Computed values

A neutral oxygen vacancy defect (4-fold site) in rhombohedral NaUO4 (space group R-3m) (calculated in a cell of 24 atoms) was studied in LDA+U (remark: doubtful), where its electronic density of states near the Fermi level (within about 0.4 eV) equals 0.479 states/eV per atom and its spin polarization around the Fermi energy equals -35.38 %. Within DFT (PBEsol), a neutral silver vacancy defect (site 3 of 4) in tetragonal Ag7Al (space group P4/mmm) (calculated in a cell of 32 atoms) (remark: doubtful) is found to have an electronic density of states near the Fermi level (within about 0.4 eV) of 0.305 states/eV per atom. Within HSE06 hybrid DFT, Ru substituting for Fe (next to 8 Fe) in Fe2Si (space group P-3m1) (1 in 24) is found to have an electronic density of states near the Fermi level (within about 0.4 eV) of 0.393 states/eV per atom, a spin polarization around the Fermi energy of -27.84 %, a total spin moment ms of the cell of 53.77 μB and a largest local magnetic moment (spin contribution) of 3.020 μB. Within r2SCAN+rVV10, orthorhombic RuWO5 (space group Pmma) is found to have an electronic density of states near the Fermi level (within about 0.4 eV) of 0.244 states/eV per atom. Within r2SCAN+SOC, bismuth substituting for tellurium (4-fold site) in monoclinic MoSn3S4Te4 (space group Cm) (1-in-8 replacement) (remark: doubtful: the cells may differ in a second way, such as a distortion that only some of them made, so their differences needn't come from the stated change) is found to have an electronic density of states near the Fermi level (within about 0.4 eV) of 0.416 states/eV per atom. Within DFT (PBEsol), a neutral Y-on-Sn antisite (9-fold site) in La2Y4Sn3O2 (space group I4/mmm) (33-atom cell) is found to have an electronic density of states near the Fermi level (within about 0.4 eV) of 0.576 states/eV per atom. Within DFT (PBEsol), monoclinic SrCaN4 (space group C2) is found to have an electronic density of states near the Fermi level (within about 0.4 eV) of 0.444 states/eV per atom. Within r2SCAN+rVV10, gold substituting for rhodium (site 1 of 2) in tetragonal IrRh3 (space group I4/mmm) (1-in-24 replacement) is found to have an electronic density of states near the Fermi level (within about 0.4 eV) of 1.127 states/eV per atom. Within TM, silver substituting for aluminum in A15 Nb3Al (space group Pm-3n) (1-in-8 replacement) is found to have an electronic density of states near the Fermi level (within about 0.4 eV) of 1.225 states/eV per atom. Within DFT (PBEsol), tetragonal Sc2CoPt3Si4 (space group P-4m2) is found to have an electronic density of states near the Fermi level (within about 0.4 eV) of 0.494 states/eV per atom. Hf substituting for W (15-fold site) in W5Si3 (space group C2/c) (1 in 20) was studied in r2SCAN+SOC, where its electronic density of states near the Fermi level (within about 0.4 eV) equals 0.488 states/eV per atom. Within vdW-DF-cx, Zr substituting for Sc in ScTiNi (space group Pnma) (1 in 8) is found to have an electronic density of states near the Fermi level (within about 0.4 eV) of 0.863 states/eV per atom. A neutral gold vacancy defect (next to 2 O) in monoclinic AuO (space group C2/c) (calculated in a cell of 32 atoms) was studied in r2SCAN meta-GGA, where its electronic density of states near the Fermi level (within about 0.4 eV) equals 0.166 states/eV per atom. Within rVV10, tetragonal TaWNb2Si4P4 (space group I4mm) is found to have an electronic density of states near the Fermi level (within about 0.4 eV) of 0.242 states/eV per atom. Within r2SCAN meta-GGA, niobium substituting for molybdenum in Mo2GaC MAX phase (1-in-16 replacement) is found to have an electronic density of states near the Fermi level (within about 0.4 eV) of 0.553 states/eV per atom. A neutral palladium vacancy defect (4-fold site) in trigonal Pd2P (space group P31m) (calculated in a cell of 27 atoms) was studied in rMS-RPBEl, where its electronic density of states near the Fermi level (within about 0.4 eV) equals 0.509 states/eV per atom. Within optB88-vdW, orthorhombic La4Pt3Zn (space group Pmm2) is found to have an electronic density of states near the Fermi level (within about 0.4 eV) of 0.828 states/eV per atom. Ta3V5Mo4Os4 (space group P-43m) was studied in revTPSS, where its electronic density of states near the Fermi level (within about 0.4 eV) equals 0.501 states/eV per atom. Within rMS-RPBEl, tetragonal Mn2B (space group I4/mcm) is found to have an electronic density of states near the Fermi level (within about 0.4 eV) of 0.943 states/eV per atom. Within r2SCAN meta-GGA, tin substituting for gallium (14-fold site) in tetragonal Rh2NiGa3 (space group P4/mmm) (1-in-12 replacement) is found to have an electronic density of states near the Fermi level (within about 0.4 eV) of 0.432 states/eV per atom. Within r2SCAN meta-GGA, neutral antisite tantalum on the ruthenium sublattice in hexagonal Ta2RuAl3 (space group P6_3/mmc) (calculated in a cell of 36 atoms) is found to have an electronic density of states near the Fermi level (within about 0.4 eV) of 0.604 states/eV per atom. isoferroplatinum (FePt3) was studied in OFR2 (remark: not the ground state), where its electronic density of states near the Fermi level (within about 0.4 eV) equals 0.988 states/eV per atom, its spin polarization around the Fermi energy equals -34.38 % and its largest local magnetic moment (spin contribution) equals 3.319 μB. In the lab, FePt3 (Pm-3m) shows an ordered moment of 3.3 μB (Cu3Au type, for Fe, 0 K, saturation moment). Scandium substituting for tantalum in D022 TaPd3 (dopant: Sc, 11.1%) was studied in HSE12s, where its electronic density of states near the Fermi level (within about 0.4 eV) equals 0.287 states/eV per atom. Within optB86b-vdW, Cu substituting for Si in La3PdAl3Si2 (space group P31m) (1 in 12) is found to have an electronic density of states near the Fermi level (within about 0.4 eV) of 0.516 states/eV per atom.